Simulation summary

| Crystal | Symmetry | Method | Result | measured |
|---|---|---|---|---|
| Au6AlSi | P21 | r²SCAN | density 14.28 g/cm³; energy above competing phases 55 meV/atom; cohesive energy 3.68 eV/atom; states at Fermi level 0.23 per eV per atom | - |
| NbRuIn2Sn3 | Cmce, orthorhombic | r²SCAN | density 8.31 g/cm³; energy above competing phases 147 meV/atom; cohesive energy 3.93 eV/atom; states at Fermi level 0.49 per eV per atom | - |
| rutile-type CaCl2 | - | r²SCAN | density 2.16 g/cm³; energy above competing phases -251 meV/atom; cohesive energy 4.30 eV/atom | CaCl2 (C35, Pnnm): density 2.152 g/cm³; CaCl2 (Pnnm): cohesive energy 4.23 eV per atom |
| Ta2V6Fe4Ru12ZnGe7 | F-43m, cubic | r²SCAN | density 10.37 g/cm³; energy above competing phases 55 meV/atom; cohesive energy 5.54 eV/atom; states at Fermi level 0.56 per eV per atom | - |
| TiTaN3 | Cmcm, orthorhombic | r²SCAN | density 7.24 g/cm³; energy above competing phases 183 meV/atom; cohesive energy 6.69 eV/atom | - |
| PtSnO3(CO3) | P1, triclinic | r2SCAN+rVV10 | density 6.96 g/cm³; energy above competing phases 203 meV/atom; cohesive energy 4.95 eV/atom | - |
| CaIr2O5 | P21/m, monoclinic | r²SCAN | density 9.14 g/cm³; energy above competing phases 61 meV/atom; cohesive energy 5.30 eV/atom; states at Fermi level 0.30 per eV per atom | - |
| PdGa2O5 | P-1, triclinic | r²SCAN | density 6.18 g/cm³; energy above competing phases 38 meV/atom; cohesive energy 4.43 eV/atom | - |
| Na3Fe5O12 | I41/acd, tetragonal | r2SCAN+U | density 3.93 g/cm³; energy above competing phases 160 meV/atom; states at Fermi level 0.26 per eV per atom | - |
| CoAuS2 | R-3m, rhombohedral | r²SCAN | density 7.89 g/cm³; energy above competing phases -76 meV/atom; cohesive energy 3.96 eV/atom | - |
| FeNi2Au | P-1 | r²SCAN | density 12.07 g/cm³; energy above competing phases 35 meV/atom; cohesive energy 4.41 eV/atom; states at Fermi level 0.52 per eV per atom | - |
| ZrC2N4 | R3c, rhombohedral | r2SCAN+rVV10 | density 4.42 g/cm³; energy above competing phases 67 meV/atom; cohesive energy 6.41 eV/atom | - |